Compound & Symmetry & Theory & Remark & Total energy with respect to the I4̄ structure [meV per atom] \\
\hline
AlAsO4 & I41md & r2SCAN+D3(BJ) & doubtful: it includes the strain energy of another functional's geometry & -55.81 \\